With r2SCAN, we obtain for magnesium substituting for silicon (next to 1 Ge and 3 Si) in Si<sub>2</sub>CGe (R3m) (1 in 14) a lattice parameter a of 3.442 angstrom, a cell length c of 18.30 angstrom, an avg. dopant–NN distance (4 neighbors) of 2.573 angstrom and a per-atom volume change ΔV/V<sub>0</sub> of -3.088 %.
Calculations on a (11-20) slab of wurtzite MgO (6.6 Å film) with PBEsol yield a surface energy γ of 1.46 J m⁻². Measurements on MgO (Fm-3m) find a surface energy of 1.2 J/m² (298 K).
Calculations on 1T-PtSSe with WC yield a ⟨v<sub>F</sub>⟩ of 4.097 10⁵ m/s.
With LDA+U, we obtain for Ca2PbTiO6 (I4/m) an electron band mass of 0.41 m_0.
With r2SCAN, we obtain for the neutral arsenic vacancy in ordered AlP<sub>0.5</sub>As<sub>0.5</sub> (P-4m2) (32-atom cell, from the pure elements) (remark: doubtful: it includes the strain energy of another functional's geometry) an energy of formation of 4.28 eV.
Calculations on CaSn<sub>3</sub>Se<sub>4</sub> (Pm-3m) with r2SCAN yield a formation enthalpy of -0.89 eV per atom.
With PBE, we obtain for a (010) slab of Hf<sub>4</sub>CN<sub>3</sub> (C2/m) (6.5 Å film) an average nearest-neighbor distance ⟨d<sub>NN</sub>⟩ of 2.150 angstrom, a separation of the film's two opposite outermost atomic planes of 4.908 angstrom and a shortest interatomic distance d<sub>min</sub> of 2.099 angstrom.
Calculations on a (010) slab of CuInSSe (Cc) (12.1 Å film) with revPBE+D3(BJ) (remark: doubtful: it includes the strain energy of another functional's geometry) yield a surface energy γ of 0.74 J m⁻².
With HSE06@PBE, we obtain for Mg2AsI (R3m) a theoretical band gap of 1.45 eV.
With HSE06, we obtain for a sheet of GeAs a conduction band minimum below the vacuum level of 3.55 eV.
Calculations on GaAlInB<sub>5</sub>N<sub>8</sub> (Pm) with r2SCAN yield an average volume per atom of 8.3 Å3/atom.
With MACE-MPA-0 (machine-learned potential), we obtain for ordered Hf<sub>0.75</sub>Ti<sub>0.25</sub>O<sub>2</sub> (I-42m) an average volume per atom of 11.1 Å3/atom.